- Pt (platinum) [No. 225], tin–vacancy pair moving on the platinum sublattice, path: the lowest for long-range travel: PBEsol (remark: this method missed its lab check) migration volume (positive if pressure raises the barrier) 2.5 Å³, slope of the migration barrier with tensile biaxial strain in the (111) plane (minimum over orientations) -65 meV/%, slope of the migration barrier with tensile biaxial strain in the (111) plane (maximum over orientations) -6 meV/%, slope of the migration barrier with tensile strain under uniaxial stress along [100] (minimum over orientations) -110 meV/%, slope of the migration barrier with tensile strain under uniaxial stress along [100] (maximum over orientations) 57 meV/%
- sinoite (disilicon dinitride oxide), diffusion of interstitial arsenic, path: the lowest for long-range travel along one line, charge +1: HSE06 (remark: a change of spin could lower the barrier; a rival form or path lies close; not checked against measurements) migration volume (positive if pressure raises the barrier) -0.2 Å³, slope of the migration barrier with tensile biaxial strain in the (001) plane -52 meV/%, slope of the migration barrier with tensile strain under uniaxial stress along [100] -44 meV/%
- rhombohedral perovskite lanthanum aluminate, diffusion of interstitial germanium, path: the lowest for long-range travel along one line, charge +4: r2SCAN (remark: rough, as the host's stress is far from linear; a rival form or path lies close; not checked against measurements) migration volume (positive if pressure raises the barrier) 5.2 Å³, slope of the migration barrier with tensile biaxial strain in the (001) plane -97 meV/%, slope of the migration barrier with tensile strain under uniaxial stress along [100] (minimum over orientations) -157 meV/%, slope of the migration barrier with tensile strain under uniaxial stress along [100] (maximum over orientations) 154 meV/%
- zinc-blende AlAs [F-43m], Au migration by the interstitial mechanism, path: the lowest for long-range travel, charge +1: r2SCAN (remark: a rival form or path lies close; not checked against measurements) migration volume (positive if pressure raises the barrier) -3.4 Å³, slope of the migration barrier with tensile biaxial strain in the (001) plane 17 meV/%, slope of the migration barrier with tensile strain under uniaxial stress along [110] (minimum over orientations) 5 meV/%, slope of the migration barrier with tensile strain under uniaxial stress along [110] (maximum over orientations) 11 meV/%
- cubic Sc2O3 [Ia-3], In migration by the interstitial mechanism, path: the lowest for long-range travel, charge +3: PBEsol (remark: a rival form or path lies close; not checked against measurements) migration volume (positive if pressure raises the barrier) 7.6 Å³, slope of the migration barrier with tensile biaxial strain in the (001) plane (minimum over orientations) -115 meV/%, slope of the migration barrier with tensile biaxial strain in the (001) plane (maximum over orientations) -65 meV/%, slope of the migration barrier with tensile strain under uniaxial stress along [110] (minimum over orientations) -64 meV/%, slope of the migration barrier with tensile strain under uniaxial stress along [110] (maximum over orientations) -1 meV/%
- zinc-blende gallium arsenide, zinc–vacancy pair moving on the gallium sublattice, path: the lowest for long-range travel, charge -4: HSE06 (remark: the pair may not be bound; a rival form or path lies close; the same calculation in r2SCAN missed its lab check) migration volume (positive if pressure raises the barrier) 0.0 Å³, slope of the migration barrier with tensile biaxial strain in the (001) plane (minimum over orientations) -54 meV/%, slope of the migration barrier with tensile biaxial strain in the (001) plane (maximum over orientations) 83 meV/%, slope of the migration barrier with tensile strain under uniaxial stress along [110] (minimum over orientations) -31 meV/%, slope of the migration barrier with tensile strain under uniaxial stress along [110] (maximum over orientations) 61 meV/%